Calculated properties

Crystal, Symmetry, Method, Remark, Highest-frequency Γ mode without LO–TO splitting [cm-1]
ordered Sn0.375Si0.625, P3m1, PET-OMAD-S (machine-learned potential), without LO-TO splitting, 436